otherwise H-terminated Si(001)-(2×1), reaction Si3H8(g) → SiH(SiH3)2* + H* (dissociative adsorption) at the two atoms of one dimer (bare Si and bare Si), surface supercell of 2.36 nm² by HSE06-D3(BJ)//r²SCAN+rVV10 with a CCSD(T) cluster correction (remark: not checked against measurements) → adsorption energy before reaction, E(adsorbed) − E(separated) -0.64 eV, reaction energy relative to the separated reactants -2.78 eV
OH-terminated α-cristobalite SiO2(101), 4.9 single SiOH/nm², reaction O-WCl4* + AlMe3 → O-WMeCl3* + AlMe2Cl (ligand swap with a co-reactant; following O-H* + WCl5 → O-WCl4* + HCl; the grafted W is bonded to one O and one OH of the surface), surface supercell of 1.63 nm² by HSE06-D3(BJ)//r²SCAN+rVV10 (remark: not checked against measurements) → adsorption energy before reaction, E(adsorbed) − E(separated) -1.20 eV, overall reaction energy, from separated reactants to separated products -0.79 eV, reaction energy from separated reactants to separated products, best site found -0.71 eV, ΔE_rxn from the separated reactants to the adsorbed products, prior to desorption -2.09 eV, ΔE_des of the gaseous product 1.30 eV